## Si<sub>6</sub>Ge<sub>5</sub>Sn [P3m1], Co<sub>Si</sub> (site 3 of 6), 1/18 substitution
GGA-PBEsol results
lattice parameter along the a axis: 3.956 Å
cell parameter along the c axis: 19.41 Å
doped-site bond distance d<sub>avg</sub>, averaged over the 4 nearest neighbours: 2.248 Å
volumetric strain based on volume per atom: -0.969 %

## Sc<sub>4</sub>YN<sub>5</sub> [C2/m]
GGA-PBEsol results
lattice parameter along the a axis: 5.574 Å
cell parameter along the b axis: 3.220 Å
cell parameter along the c axis: 13.27 Å
theoretical density: 4.771 g/cm³
nearest-neighbor distance averaged over all atoms: 2.266 Å
avg. distance from Y to its 6 NNs: 2.355 Å

## SnGe<sub>9</sub> [R3m]
GGA-PBEsol results
lattice parameter along the a axis: 4.081 Å
cell parameter along the c axis: 49.94 Å

## ZrTiH4 [C2/m]
r2SCAN meta-GGA results
lattice parameter along the a axis: 5.487 Å
cell parameter along the b axis: 3.373 Å
cell parameter along the c axis: 5.484 Å

## Hf5Al2C3 [R-3m], B substituting for C (site 1 of 2), 16.7% B
GGA-PBE results
lattice parameter along the a axis: 3.295 Å
cell parameter along the c axis: 51.39 Å
doped-site bond distance d<sub>avg</sub>, averaged over the 6 nearest neighbours: 2.348 Å
volumetric strain based on volume per atom: 1.256 %

## Zn<sub>4</sub>S<sub>3</sub>Se [Amm2]
r2SCAN meta-GGA results
lattice parameter along the a axis: 3.860 Å
cell parameter along the b axis: 7.721 Å
cell parameter along the c axis: 10.92 Å

## Ti<sub>2</sub>CoAuGe<sub>2</sub> [Pmn2<sub>1</sub>]
GGA-PBEsol results
lattice parameter along the a axis: 3.790 Å
cell parameter along the b axis: 6.305 Å
cell parameter along the c axis: 7.407 Å

## CdZnSeTe [Cm]
r2SCAN meta-GGA results
lattice parameter along the a axis: 22.58 Å
cell parameter along the b axis: 4.319 Å
cell parameter along the c axis: 7.493 Å
lattice angle β of the conventional cell: 109.4 deg